Simulation summary

r2SCAN predicts that monoclinic VLi4Te3O12 in P2 has an occupation n_2p per O atom of 5.0 and an occupied O 2p band center relative to the valence band maximum of -3.94 eV.
r2SCAN+U predicts that monoclinic Cu5Se4O12Cl2 in P2_1/c has an occupation n_3d per Cu atom of 9.2, an occupied Cu 3d band center relative to the valence band maximum of -3.29 eV, an occupation n_4p per Se atom of 2.1, an occupied Se 4p band center relative to the valence band maximum of -4.90 eV, an occupation n_3p per Cl atom of 5.6 and an occupied Cl 3p band center relative to the valence band maximum of -2.13 eV.